Mg2ZnO3 (I4/mmm), +1.5% shear strain between [001] and [110] by MACE-MPA-0 (machine-learned potential) => strain energy per atom 0.787 meV/atom, shear stress σ<sub>s</sub> 1.708 GPa
trigonal Cd<sub>3</sub>Se<sub>2</sub>Te (P3m1, #156), under biaxial strain of +3% in the (0001) plane by bond-order (force field) => strain energy per atom 12.96 meV/atom, average in-plane stress (tensile positive) 2.324 GPa
rhombohedral ordered CdIn<sub>1.5</sub>Ga<sub>0.5</sub>O<sub>4</sub> (R-3m, #166), under biaxial strain of +0.8% in the (0001) plane by MACE-MPA-0 (machine-learned potential) => strain energy per atom 1.325 meV/atom, average in-plane stress (tensile positive) 1.903 GPa
rhombohedral CdPbSSe (R3m, #160), (11-20) biaxial strain, ε<sub>∥</sub> = +1.5%, ε<sub>⊥</sub> = 0 by PET-OMAD-S (machine-learned potential) => strain energy per atom 4.504 meV/atom, average in-plane stress (tensile positive) 1.930 GPa
SrHfZn2 (P4/mmm), +2% uniaxial strain along [001] by SevenNet-0 (machine-learned potential) => strain energy per atom 1.065 meV/atom, tension-positive uniaxial stress 0.746 GPa
monoclinic ordered BiSbS<sub>1.5</sub>Te<sub>1.5</sub> (Cm, #8), +1.5% uniaxial deformation along [010] by PET-MAD-S 1.6+D3(BJ) (machine-learned potential) => strain energy per atom 1.104 meV/atom, tension-positive uniaxial stress 0.791 GPa
trigonal Pt<sub>2</sub>NiCuAl<sub>5</sub> (P3m1, #156), +1.5% uniaxial deformation along [0001] by revTPSS (remark: doubtful) => strain energy per atom 0.975 meV/atom
orthorhombic ordered Mo<sub>0.75</sub>W<sub>0.25</sub>S<sub>2</sub> (Imm2, #44), under biaxial strain of +1% in the (010) plane by optB88-vdW => strain energy per atom 3.078 meV/atom, average in-plane stress (tensile positive) 2.626 GPa
W3Mo5N8 (P3m1), +3% biaxial strain in the (0001) plane, other dimensions held by PET-OMat-S (machine-learned potential) => strain energy per atom 35.48 meV/atom, average in-plane stress (tensile positive) 17.59 GPa
cubic perovskite BaMoO<sub>3</sub>, under biaxial strain of +1% in the (110) plane by GGA-PBEsol => strain energy per atom 2.489 meV/atom, average in-plane stress (tensile positive) 3.238 GPa
monoclinic ordered In<sub>0.8</sub>Ga<sub>0.2</sub>As<sub>0.6</sub>Sb<sub>0.4</sub> (Cm, #8), (010) biaxial strain, ε<sub>∥</sub> = +1.6%, ε<sub>⊥</sub> = 0 by GGA-PBEsol => strain energy per atom 5.451 meV/atom, average in-plane stress (tensile positive) 1.831 GPa
orthorhombic TiMo (Cmmm, #65), under +3.6% shear between [100] and [010] by PET-MAD-S 1.6 (machine-learned potential) => strain energy per atom 3.456 meV/atom, shear stress σ<sub>s</sub> 1.914 GPa
orthorhombic MnFePtNi (Pmmm, #47), under +4.5% shear between [100] and [010] by SevenNet-l3i5 (machine-learned potential) => strain energy per atom 4.832 meV/atom, shear stress σ<sub>s</sub> 2.763 GPa
orthorhombic tridymite (SiO<sub>2</sub>) (C222<sub>1</sub>, #20), +0.75% uniaxial deformation along [100] by GGA-PBE => strain energy per atom 0.084 meV/atom, tension-positive uniaxial stress 0.413 GPa
orthorhombic ordered Si<sub>0.5</sub>Sn<sub>0.5</sub> (Imm2, #44), under biaxial strain of +1.2% in the (001) plane by PW91 => strain energy per atom 2.396 meV/atom, average in-plane stress (tensile positive) 1.119 GPa
orthorhombic Pb<sub>3</sub>ZrTi<sub>2</sub>O<sub>9</sub> (Pmm2, #25), under biaxial strain of +2% in the (001) plane by GGA-PBEsol => strain energy per atom 5.915 meV/atom, average in-plane stress (tensile positive) 3.721 GPa
orthorhombic ordered Sn<sub>0.5</sub>Si<sub>0.5</sub>O<sub>2</sub> (Cmmm, #65), under +2.25% shear between [001] and [010] by rigid-ion Morse (force field) => strain energy per atom 0.598 meV/atom, shear stress σ<sub>s</sub> 0.925 GPa
orthorhombic ordered Sn<sub>0.25</sub>Si<sub>0.75</sub>O<sub>2</sub> (Pmmm, #47), under biaxial strain of +2% in the (001) plane by rigid-ion Morse (force field) => strain energy per atom 14.99 meV/atom, average in-plane stress (tensile positive) 12.53 GPa
monoclinic InGaAlAs<sub>3</sub> (Cm, #8), -0.5% uniaxial deformation along [001] by SevenNet-l3i5 (machine-learned potential) => strain energy per atom 0.104 meV/atom, tension-positive uniaxial stress -0.264 GPa
HfZrO<sub>3</sub>Te, sheet, +2% uniaxial strain along the shortest lattice vector, other dimensions fixed by PET-MAD-S 1.6 (machine-learned potential) => strain energy per atom 3.297 meV/atom, uniaxial stress (tension positive) 2.460 N/m
Pd5NiGe3 (Amm2), +3.6% uniaxial strain along [010], other dimensions held by MACE-MPA-0 (machine-learned potential) => strain energy per atom 12.01 meV/atom, tension-positive uniaxial stress 6.736 GPa
tetragonal V<sub>3</sub>Mn<sub>3</sub>Ga<sub>2</sub>N<sub>2</sub> (P-4m2, #115), under biaxial strain of -0.5% in the (110) plane by MACE-MPA-0 (machine-learned potential) => strain energy per atom 0.512 meV/atom, average in-plane stress (tensile positive) -1.357 GPa
monoclinic AgCu<sub>2</sub>Al<sub>3</sub>O<sub>6</sub> (C2/m, #12), under biaxial strain of -1% in the (001) plane by PET-OMAD-S (machine-learned potential) => strain energy per atom 1.245 meV/atom, average in-plane stress (tensile positive) -1.972 GPa
monoclinic Pt<sub>5</sub>NiGe<sub>2</sub>Si<sub>2</sub> (Cm, #8), under biaxial strain of -2% in the (001) plane by SevenNet-l3i5 (machine-learned potential) => strain energy per atom 7.561 meV/atom, average in-plane stress (tensile positive) -4.048 GPa